cubic ZrCu₃LiTe₄ (P-43m)
functional: PBEsol
bulk modulus: 43 GPa

orthorhombic MnZn₂PN₄ (Amm2)
functional: PBEsol
bulk modulus: 191 GPa

monoclinic VTaSi₃C₅ (Cm)
functional: SevenNet-l3i5 (machine-learned potential)
bulk modulus: 188 GPa

rhombohedral PdRaCl₆ (R-3m)
functional: BEEF-vdW
bulk modulus: 17 GPa

tetragonal Hg₅S₂Te₃ (I-4m2)
functional: PET-OMat-S (machine-learned potential)
bulk modulus: 38 GPa

tetragonal Cu₃AgPd₂ (I4/mmm), I4/mmm ordering, 67% unlike pairs
functional: MACE-MPA-0 (machine-learned potential)
bulk modulus: 129 GPa

tetragonal In₃CuZr₄ (P4/mmm), in the Zr₄AuIn₃ lattice
functional: PBEsol
bulk modulus: 95 GPa

tetragonal Ru₄La₂GeSb₃ (P-4m2)
functional: SevenNet-0 (machine-learned potential)
bulk modulus: 125 GPa

tetragonal Bi₂SnPb₉ (P4/mmm)
functional: PET-OMat-S (machine-learned potential)
bulk modulus: 42 GPa

tetragonal ScTe₄ (P4/mcc)
functional: r²SCAN
bulk modulus: 25 GPa

Lu3AlO (Pm-3m)
functional: PBEsol
bulk modulus: 99 GPa

Cu2Ni (Cmcm)
functional: PBEsol
bulk modulus: 190 GPa

Cd3SbBr3 (Pm-3m)
functional: optB88-vdW
bulk modulus: 42 GPa

Cu7Ag (Fm-3m)
functional: LDA+SOC
bulk modulus: 179 GPa

monoclinic Pb₇Se₆Te (C2/m)
functional: PET-OMat-S (machine-learned potential)
bulk modulus: 43 GPa

tetragonal Hg₂Cu₉Ge (P4/mmm), in the Cu₉Zn₂Ge lattice
functional: MACE-MPA-0 (machine-learned potential)
bulk modulus: 187 GPa